Computed values

According to r2SCAN meta-GGA, SrAg6O4 [Pnna] has a vibrational free energy at 50 K of 36 meV/atom, a vibrational free energy at 100 K of 30 meV/atom, a vibrational free energy at 200 K of 7 meV/atom, a vibrational free energy at 298 K of -25 meV/atom, a vibrational free energy at 600 K of -167 meV/atom and a vibrational free energy at 1000 K of -413 meV/atom.
According to r2SCAN+rVV10, IrTe6Cl3 [R-3c] (at T = 300 K) has a median phonon MFP for thermal transport of 17 nm, a median heat-carrier speed of 1.7 km/s and a median heat-carrier lifetime of 8.5 ps.
At the r2SCAN+U level, Cs3MnO3 [P-1] (remark: without LO-TO splitting) shows a highest-frequency Γ mode without LO–TO splitting of 601 cm-1.
According to r2SCAN+rVV10, AgInTeS [Cc] has a one-dimensional rms displacement of Ag atoms at 0 K of 0.056 Å, a one-dimensional rms displacement of In atoms at 0 K of 0.044 Å, a one-dimensional rms displacement of Te atoms at 0 K of 0.043 Å and a one-dimensional rms displacement of S atoms at 0 K of 0.055 Å.
According to r2SCAN meta-GGA, Hf3N4 [R-3m] has an average energy of the polar longitudinal-optic modes of 68 meV.
At the r2SCAN meta-GGA level, pyrite-type MgSe2 (at T = 300 K) shows a 50% thermal conductivity accumulation frequency of 65 cm-1 and a 90% thermal conductivity accumulation frequency of 104 cm-1.
At the HSE06 with spin–orbit coupling level, electrons as charge carriers in Sc2Te3 [C2/m] shows a S at carrier concentration 1e+18 cm⁻³ and T = 900 K of -10 μV/K, a S at carrier concentration 1e+19 cm⁻³ and T = 900 K of -98 μV/K, a S at carrier concentration 1e+20 cm⁻³ and T = 900 K of -224 μV/K and a S at carrier concentration 1e+21 cm⁻³ and T = 900 K of -83 μV/K.
At the r2SCAN+rVV10 level, ZnGa2Te4 [I-42m] (at T = 600 K) shows a median phonon MFP for thermal transport of 35 nm, a median heat-carrier speed of 1.7 km/s and a median heat-carrier lifetime of 18 ps.
According to r2SCAN meta-GGA, Ba2AuN2 [C2/c] has a one-dimensional rms displacement of Ba atoms at 298 K of 0.122 Å, a one-dimensional rms displacement of Au atoms at 298 K of 0.172 Å and a one-dimensional rms displacement of N atoms at 298 K of 0.121 Å.
According to r2SCAN+rVV10, AgAlGeSe4 [I-4] (at T = 300 K) has a frequency below which phonons contribute 50% of κL in 100 nm grains of 36 cm-1 and a frequency below which phonons contribute 90% of κL in 100 nm grains of 89 cm-1.
At the HSE06 with spin–orbit coupling level, holes in SrAu2F12 [P-4m2] (remark: The holes are so heavy that they may hop rather than move in bands, which the calculation assumes) shows a maximum power factor divided by relaxation time at 300 K of 9.3 ×10¹⁰ W/(m K² s), a maximum power factor divided by relaxation time at 600 K of 14 ×10¹⁰ W/(m K² s) and a maximum power factor divided by relaxation time at 900 K of 14 ×10¹⁰ W/(m K² s).
At the HSE06 with spin–orbit coupling level, electrons in Bi(CO3)F [P-62m] shows a maximum power factor divided by relaxation time at 300 K of 5.5 ×10¹⁰ W/(m K² s), a maximum power factor divided by relaxation time at 600 K of 16 ×10¹⁰ W/(m K² s) and a maximum power factor divided by relaxation time at 900 K of 24 ×10¹⁰ W/(m K² s).
At the r2SCAN meta-GGA level, BaCuTeO6 [P312] shows a specific heat at constant volume at 298 K of 0.403 J/g·K.
At the r2SCAN meta-GGA level, Cd3BeS4 [P-43m] (remark: signs depend on the cell's orientation) shows an ionic contribution to the clamped EO tensor element r41 of -0.88 pm/V.
According to r2SCAN meta-GGA, Mg2Te2O7 [Cm] (at T = 600 K) has a force from third-order IFCs as % of that from second-order IFCs at classical thermal displacements of 20, a percent 4-phonon contribution to τ⁻¹ of heat-carrying phonons of 20 and a coherence contribution to lattice thermal conductivity in percent of 31.
According to r2SCAN+rVV10, Ba2PCl [R-3m] has a vibrational free energy at 50 K of 21 meV/atom, a vibrational free energy at 100 K of 15 meV/atom, a vibrational free energy at 200 K of -12 meV/atom, a vibrational free energy at 298 K of -50 meV/atom, a vibrational free energy at 600 K of -212 meV/atom and a vibrational free energy at 1000 K of -486 meV/atom.
At the r2SCAN and r2SCAN+rVV10 level, CsCdAuS2 [Cmme] shows an ε∞ of 4.87, an ionic part of the relative permittivity of 4.72, a refractive index of 2.21, a refractive index anisotropy (Δn) of 0.254, a sub-bandgap reflectance of 0.142 and an αe of 18.6 Å³ per formula unit.
According to r2SCAN and r2SCAN+rVV10, wurtzite MgTe has a refractive index n⊥ for polarisation normal to c of 2.219 and a refractive index for light polarized along the c axis of 2.241.
At the r2SCAN with spin–orbit coupling level, electrons as charge carriers in SrZrN2 [R-3m] (remark: The undoped crystal's own electrons and holes change the coefficient by 10 μV/K or more up to 10¹⁸ per cm³ at 600 K and up to 10¹⁹ at 900 K, and the second set's often at heavier doping and lower temperature too. Those values hang on the gap, and on giving electrons and holes the same relaxation time. r2SCAN usually makes a gap too narrow. HSE06 gives these bands a gap of 1.15 eV) shows a S at carrier concentration 1e+18 cm⁻³ and T = 900 K of -270 μV/K, a S at carrier concentration 1e+19 cm⁻³ and T = 900 K of -385 μV/K, a S at carrier concentration 1e+20 cm⁻³ and T = 900 K of -220 μV/K and a S at carrier concentration 1e+21 cm⁻³ and T = 900 K of -77 μV/K.
According to r2SCAN+U, Bi2NiGeO6 [R3] (at T = 300 K) has an a-axis phonon thermal conductivity κph of 3.9 W/m·K, a κL along b of 3.9 W/m·K and a c-axis lattice thermal conductivity of 4.0 W/m·K.
According to r2SCAN with spin–orbit coupling, electrons as charge carriers in Cd2ZnTe2Se [Cmc21] has a maximum power factor divided by relaxation time at 300 K of 1.3 ×10¹⁰ W/(m K² s), a maximum power factor divided by relaxation time at 600 K of 3.4 ×10¹⁰ W/(m K² s) and a maximum power factor divided by relaxation time at 900 K of 6.3 ×10¹⁰ W/(m K² s).
According to HSE06 with spin–orbit coupling, p-type conduction in Ba3V2Se8 [R-3m] has a S at carrier concentration 1e+18 cm⁻³ and T = 300 K of 483 μV/K, a S at carrier concentration 1e+19 cm⁻³ and T = 300 K of 285 μV/K, a S at carrier concentration 1e+20 cm⁻³ and T = 300 K of 94 μV/K and a S at carrier concentration 1e+21 cm⁻³ and T = 300 K of 48 μV/K.
At the r2SCAN+U level, Rb2NiF6 [Fm-3m] shows a nearest-neighbour Ni–F distance of 1.78 Å and a nearest-neighbour Rb–F distance of 2.99 Å.
According to r2SCAN with spin–orbit coupling, ScNiSi3 [Cmmm] (remark: The undoped crystal's own electrons and holes change the coefficient by 10 μV/K or more up to 10²¹ per cm³ at 300 K, up to 10²¹ at 600 K and up to 10²¹ at 900 K, and the second set's often at heavier doping and lower temperature too. Those values hang on the overlap, and on giving electrons and holes the same relaxation time) has an intrinsic carrier density at 300 K of 5.2e+21 cm⁻³, an intrinsic carrier density at 600 K of 5.2e+21 cm⁻³ and an intrinsic carrier density at 900 K of 5.2e+21 cm⁻³.